{"formula": "interstitial H near the interfaces of Hf₀.₅Zr₀.₅O₂ on an interfacial SiO₂ layer on Si(001)", "case": "1.3 Å into the amorphous SiO2 from interface 1, the upper (001) face of Si against SiO2, bonded to 1 Si at charge +1, bonded to 1 Si at charge -1, Fermi level at the VBM of Si, against H2 molecules", "xc": "HISS", "remark": "one site in one model; its rebonding leaves an atom further out short of a bond; not converged with the cell's size; not checked against measurements", "formation energy (charge +1) [eV]": 0.80}
{"formula": "H₂O* dissociation into OH* + H* on the Rh(111) surface at an acac coverage of 1.9 nm⁻²", "case": "1.57 nm² cell, acac: acetylacetonate", "xc": "harmonic transition-state theory on optB88-vdW//rev-vdW-DF2", "remark": "the same calculation in rev-vdW-DF2 missed its lab check on clean surfaces' barriers; any barrier to entering the layer is left out", "log10 of the reaction probability per collision from the gas (300 °C, if the layer doesn't block it)": -4.0}
{"formula": "a 4-atom Nb cluster on α-cristobalite SiO2(101) with 4.9 single silanols per nm²", "case": "lowest form found, unreacted with the surface", "xc": "r²SCAN+rVV10", "remark": "this method missed its lab check; may include a change of the surface itself; rests on an intact structure that is metastable against reacting with the surface; a lower structure may have been missed; the program warned about an electronic state", "binding energy per atom against isolated adatoms (positive if bound) [eV]": 2.54, "energy to detach one atom as an isolated adatom [eV]": 3.62, "energy per atom relative to the bulk metal [eV]": 3.18, "binding energy per atom against free atoms (positive if bound) [eV]": 3.58, "energy to split into adsorbed clusters of 2 and 2 atoms [eV]": 3.66}
{"formula": "amorphous indium zinc oxide with an atomic In:Zn ratio of 1:2", "case": "O atom (bonded to 1 In and 3 Zn; 3.58 Å from the defect) at an O vacancy (charge 0; the missing O was bonded to 2 In and 2 Zn; nearest metals In at 1.7 Å, Zn at 2.1 Å, Zn at 2.4 Å, In at 2.6 Å and Zn at 3.2 Å)", "xc": "r2SCAN", "remark": "such values missed their lab check; a learned potential made the glass; it may ionize in a larger cell", "quadrupole coupling C_Q of ¹⁷O [MHz]": -2.10, "field-gradient asymmetry η": 0.60}
{"formula": "amorphous indium gallium oxide with an atomic In:Ga ratio of 1:5", "case": "O atom (bonded to 1 In and 2 Ga; 3.05 Å from the defect) at interstitial H (charge -1; as H on metal; nearest metals Ga at 1.5 Å, Ga at 3.0 Å, Ga at 3.0 Å, Ga at 3.2 Å and Ga at 3.3 Å)", "xc": "LAK on r²SCAN geometries", "remark": "such values missed their lab check; a learned potential made the glass; usually not the lowest form at this charge", "quadrupole coupling C_Q of ¹⁷O [MHz]": 5.46}
{"formula": "the reaction CHC(C)O* → CCO* + CH* on Ir(100)", "xc": "RPBE//rev-vdW-DF2", "remark": "not checked against measurements", "reaction energy (each species adsorbed separately) [eV]": -0.99}
{"formula": "Ta₄N₃", "sg": "I4/mmm, no. 139", "case": "In interstitial migration, vacancy-ordered rock-salt structure", "xc": "PBEsol on r²SCAN geometries", "remark": "not checked against measurements", "migration barrier (within the (001) plane) [eV]": 3.58, "upper bound on the migration barrier (in all three dimensions) [eV]": 3.98, "solution energy at the highest saddle (against bulk In) [eV]": 12.09}
{"formula": "amorphous HfO₂ with a surface OH density of 6.7 nm⁻²", "case": "Si atom (in Br3Si; bonded to 3 Br, and to O of the surface) of reacted SiBr4 (split into Br3Si (on O) and Br (on Hf)), coverage 0.84 per nm²", "xc": "r²SCAN ΔSCF on r²SCAN+rVV10 geometries", "remark": "not checked against measurements; one small patch, and a learned potential made the glass; other products may be lower", "core-level Si 2p3/2 binding-energy shift (relative to Si bonded to 4 Br in gaseous SiBr4) [eV]": -2.45, "initial-state part of the Si 2p3/2 shift (relative to Si bonded to 4 Br in gaseous SiBr4) [eV]": -1.82, "final-state (screening) part of the Si 2p3/2 shift (relative to Si bonded to 4 Br in gaseous SiBr4) [eV]": -0.63}
{"formula": "amorphous phase of InGaZnO₄ (3 K/ps quench)", "case": "Zn atom (neighbours O at 1.94, 1.99, 2.00 and 2.02 Å; nearest metal Zn at 3.04 Å; 2.17 Å from the defect) at an O vacancy (charge +2; the missing O was bonded to 2 Ga and 2 Zn; nearest metals Ga at 2.1 Å, Zn at 2.2 Å, Zn at 2.3 Å, Ga at 2.4 Å and In at 3.4 Å)", "xc": "r2SCAN", "remark": "not checked against measurements; a learned potential made the glass; without the cell's charged background, about 0.2 eV higher per unit of positive charge; with the core hole its sign may differ", "initial-state Zn 1s binding-energy shift (relative to its element's mean in the defect-free film) [eV]": 0.29, "initial-state Zn 1s binding-energy shift (relative to the same atom without the defect) [eV]": 0.70}
{"formula": "gaseous SiH3Et", "case": "name: ethylsilane", "xc": "G0W0@ωB97X-D3(BJ)//ωB97X-D3(BJ)", "remark": "not checked against measurements", "binding energy of occupied level 8 (counted from the highest, with levels of like energy grouped) [eV]": 20.8, "binding energy of occupied level 9 (counted from the highest, with levels of like energy grouped) [eV]": 24.4}
{"formula": "regular Ge–O bond in the interfacial region of GeO₂ on Ge(001)", "case": "1.4 Å into the amorphous GeO2 from interface 1, total charge 0, reaction: Ge-O + H2 → Ge-H + H-O", "xc": "HSE06", "remark": "one path at one site in one model; may include a change elsewhere in the stack; not checked against measurements", "forward barrier [eV]": 1.53, "reverse barrier [eV]": 1.81, "reaction energy (final less initial state) [eV]": -0.28}
{"formula": "trigonal lithium metaniobate", "case": "Zr atom occupying a Nb lattice site (Zr(Nb))", "xc": "r²SCAN with HSE06 band edges", "remark": "less sure for a partly filled d or f shell; the host's gap is unsure; this method missed its lab check", "transition level above valence band (+1/-1) [eV]": 1.17, "transition level below conduction band (+1/-1) [eV]": 3.86}
{"formula": "amorphous In-Ga-Zn oxide (In:Ga:Zn = 5:1:6)", "case": "Zn atom (bonded to 3 O and 1 H; to 3 O without the defect; 2.17 Å from the defect) at interstitial H (charge -1; as H on metal; nearest metals Zn at 1.7 Å, In at 1.9 Å, Zn at 2.2 Å, Zn at 3.3 Å and Zn at 3.3 Å)", "xc": "HSE06 on r²SCAN geometries", "remark": "such values missed their lab check; a learned potential made the glass; usually not the lowest form at this charge", "quadrupole coupling C_Q of ⁶⁷Zn [MHz]": 49.0}
{"formula": "zinc blende gallium monoarsenide", "case": "Pt interstitial (Ptᵢ), charge +1, spin 1/2, about C1 symmetry", "xc": "r²SCAN on HSE06 geometries", "net spin on all the As atoms [electrons]": 0.72, "net spin on all the Ga atoms [electrons]": 0.12, "net spin on all the Pt atoms [electrons]": 0.15}
{"formula": "Al(CH₂CHCH₂)(C₂H₅)₂* dissociation to Al(C₂H₅)₂* + CH₂CHCH₂* on Ni₂Al₃(10-11)-Al", "xc": "optB88-vdW//rev-vdW-DF2", "remark": "this method puts whole depositions too far uphill", "reaction energy (each species adsorbed separately) [eV]": -0.41}
{"formula": "the reaction Ru(EtCp)2* → Ru(cyclo[C(CHCH3)CHCHCHCH])(EtCp)* + H* on Al-terminated RuAl(100) precovered with 1.9 CH3CH(CH2)CH3 per nm²", "case": "1.61 nm² cell", "xc": "harmonic transition-state theory on optB88-vdW//rev-vdW-DF2", "remark": "the same calculation in rev-vdW-DF2 missed its lab check on clean surfaces' barriers; may be too fast, as any rise to the separated fragments isn't counted", "log10 of the forward rate constant in s⁻¹ (200 °C)": -0.3, "log10 of the forward rate constant in s⁻¹ (300 °C)": 1.9, "log10 of the forward rate constant in s⁻¹ (400 °C)": 3.5}